Simulation summary

hydroxylated m-ZrO₂(1̄11) at a bridging OH coverage of 4.5 nm⁻², surface O atom (bonded to 3 Zr, and to Hf of the adsorbate; 1.1 Å below the adsorbate-free surface's top heavy atom) beside the adsorbed product of the step O-H* + HfCl4 → O-HfCl3* + HCl, adsorbed at an areal density of 0.75/nm² by r2SCAN on r2SCAN+rVV10 geometries (remark: the product may have lower forms) → Bader atomic charge q(O) in the electronic ground state -1.33 e, Bader charge on O in the core-hole state, including the charge of the hole -0.83 e
a-SiO₂ (4.1 OH/nm²), O atom (in C6H15O3Si; bonded to C and Si; accepting an H bond from O) of the adsorbed product of the step O-H* + Si(OEt)4 → O-Si(OEt)3* + EtOH, adsorbed at an areal density of 0.69/nm² by r2SCAN on r2SCAN+rVV10 geometries (remark: one small patch, and a learned potential made the glass; the surface is metastable, as it has a lower form; the product may have lower forms) → Bader atomic charge q(O) in the electronic ground state -1.39 e, Bader charge on O in the core-hole state, including the charge of the hole -0.79 e, increase in the adsorbate's Bader electron population with the core hole (an overestimate of the charge transfer) 0.10